crystal & space group & case & expt. & method & remark & result \\
\hline
gallium scandium oxide Ga$_{3}$ScO$_{6}$ & R3, rhombohedral & in the Ga$_{3}$AlO$_{6}$ lattice & - & PBE & - & electron effective mass 0.34 electron masses \\
FeCoPdCu & Pmmm & +3% biaxial strain in the (001) plane & - & EAM (force field) & doubtful: it relaxed to a cell whose proportions differ from the given one's by over 8% & volume 13 Å³ per atom \\
WGeSi & Pmc2$_{1}$, orthorhombic & - & - & PBEsol & - & density of states within about 0.4 eV of the Fermi level 0.121 states/eV per atom \\
6H-carborundum & P6$_{3}$mc, hexagonal & initial space group P63mc & band gap = 3.0 eV (6H, 298 K) & r2SCAN & - & calculated band gap 2.4 eV \\
rock-salt GaN & Fm-3m & - & GaN (P63mc): band gap = 3.39 eV (300 K) & GW (G0W0 from PBE) & - & calculated band gap 1.4 eV \\
NbSi5C6 & P3m1 & - & - & PBE & - & volume 11 Å³ per atom \\
B$_{4}$PAsSb$_{2}$ & P3m1, trigonal & - & - & PBE & - & calculated band gap 0.3 eV \\
tungsten titanium silicide WTiSi$_{2}$ & Pmc2$_{1}$, orthorhombic & uniaxial strain ε = +1.5% along [010] & - & PET-OMat-S (machine-learned potential) & - & volume 15 Å³ per atom \\
NbAlCr$_{2}$S$_{6}$ & #146 & - & - & PET-OMat-S (machine-learned potential) & without LO-TO splitting & highest zone-center phonon 367 cm⁻¹ \\
ordered Sc$_{0.75}$In$_{0.25}$N & R$\bar{3}$m, rhombohedral & uniaxial strain ε = +1.5% along [1$\bar{1}$00] & - & r2SCAN & - & calculated smallest direct gap 2.022 eV \\
ordered Sc$_{0.25}$In$_{0.25}$Al$_{0.25}$Ga$_{0.25}$N & Imma, orthorhombic & +1.6% biaxial strain parallel to (010) & - & PBEsol & - & hole mass (harmonic mean over directions) 0.571 m_e; energy relative to the unstrained cell 7.404 meV/atom; mean in-plane stress, positive in tension 7.220 GPa \\
As2PCl & P3m1 & - & - & r2SCAN+rVV10 & doubtful: it includes the strain energy of another functional's geometry & formation energy 0.0 eV per atom \\
tetragonal LiYO2 & I41/amd & - & - & MACE-MPA-0+D3(BJ) (machine-learned potential) & - & lowest optical phonon at the zone centre (negative if imaginary) 52.15 cm⁻¹ \\
HgGeSe$_{2}$ & Pmn2$_{1}$, orthorhombic & +1.2% biaxial strain parallel to (001) & - & SCAN & doubtful: it relaxed to a cell whose proportions differ from the given one's by over 8% & energy relative to the unstrained cell 0.936 meV/atom; mean in-plane stress, positive in tension 0.512 GPa \\
cobalt manganese bromide CoMnBr$_{4}$ & - & two-dimensional structure & - & PBEsol & - & mean distance to the nearest neighbour 2.566 Å; height between the outermost atoms 2.998 Å; lattice constant a 3.673 Å; lattice constant b 6.401 Å; mean distance from the Mn site to its 6 nearest neighbours 2.623 Å \\
copper indium antimonide CuInSb & I4mm, tetragonal & - & - & rev-vdW-DF2 & - & formation energy 0.2 eV per atom \\